DFT results

According to ωB97X-D3(BJ), the gas-phase ligand exchange Nb(N(CH3)2)5 + AlH(CH3)2 → NbH(N(CH3)2)4 + Al(N(CH3)2)(CH3)2 has a Nb-N distance (reacting bond in the first reactant) of 2.03 Å, a Nb-N Mayer bond order (reacting bond in the first reactant) of 0.93, a Hirshfeld charge on the Nb in the first reactant of 0.85 e, a Al-H distance (reacting bond in the second reactant) of 1.59 Å, a Al-H Mayer bond order (reacting bond in the second reactant) of 0.94 and a Hirshfeld charge on the Al in the second reactant of 0.55 e.